Task: estimate the DFT (r2SCAN) result for monoclinic Na₂SiSe₃ (Cc, No. 9).
Answer: net spin moment 0.0 Bohr magnetons per atom

Q: What does hybrid DFT (HSE06) give for trigonal Lu₃CN (P3m1, No. 156)?
A: The net spin moment is 0.0 Bohr magnetons per atom.

Task: estimate the r²SCAN+rVV10 result for monoclinic CsMo₃Te₆ (P2₁/m, No. 11) (remark: the magnetic order is undecided).
Answer: net spin moment 0.0 Bohr magnetons per atom

Task: estimate the DFT-PBE result for Cs3VS4 (Cmc21).
Answer: net spin moment 0.0 Bohr magnetons per atom